Computed values

In5GaAs3Bi3 in P3m1, No. 156, at the lattice parameters of In5GaAs3Sb3 | DFT-LDA | computed band gap 0.00 eV
CuInTe2 in I-42d, -1.5% biaxial strain in the (110) plane | BEEF-vdW | ΔE vs. the undeformed cell 3.385 meV atom⁻¹ | mean biaxial stress (tension positive) -1.116 GPa
LiHg2TlSe2S2 in C2, No. 5 | DFT (PBEsol) | formation enthalpy -0.41 eV atom⁻¹
TiSnPtS6 in R3, No. 146 | HSE06+D3(BJ) | computed band gap 1.18 eV
Cd5HgSSe5 in R3, No. 146 | PET-MAD-S 1.6 (machine-learned potential) | bulk modulus B 49 GPa
PNO in Cc, No. 9 | B1WC | computed minimum direct energy gap 7.110 eV
Ta5Zr in Cmmm, No. 65 | hybrid DFT (HSE06) | elastic Debye temperature θD 248.8 K
MgLaAgP2 in P3m1 | PBE0 | computed band gap 1.92 eV
Ni2Ga2Si in P-3m1, No. 164 | hybrid DFT (HSE06) | bulk modulus B 156 GPa
AgCu2Sn in P4mm, No. 99 | hybrid DFT (HSE06) (remark: without LO-TO splitting) | highest-frequency Γ mode without LO–TO splitting 181 1/cm
HfAg2 in P4/nmm | DFT (PBEsol) | lowest optical-branch frequency at the BZ center (negative for an imaginary mode) 67.38 1/cm
Ag8CuNi in Cmmm, No. 65, (001) in-plane biaxial strain of +3% | hybrid DFT (HSE06) | mean biaxial stress (tension positive) 2.243 GPa
ZrTiSe2Te2 in P3m1, No. 156 | HSE06+D3(BJ) | electronic DOS in a window of about ±0.2 eV centered on the Fermi energy 0.218 states/eV per atom | isotropic shear modulus μ (Hill approximation) 30.50 GPa | polycrystalline Young's modulus (Hill) 72.84 GPa | elastic constant C11 96.09 GPa | elastic constant C12 16.67 GPa | elastic constant C13 17.43 GPa
Mg2GeSiN4 in I-4, No. 82 | DFT (PBEsol) | isotropic shear modulus μ (Hill approximation) 86.67 GPa | polycrystalline Young's modulus (Hill) 221.6 GPa | elastic constant C11 276.3 GPa | elastic constant C12 98.37 GPa | elastic constant C13 145.3 GPa
MgBe7S5Se3 in P3m1, No. 156 | DFT (r2SCAN) | lowest optical-branch frequency at the BZ center (negative for an imaginary mode) 43.44 1/cm
Ca4H6BrCl in C2/m | DFT (PBEsol) | static εr 13.8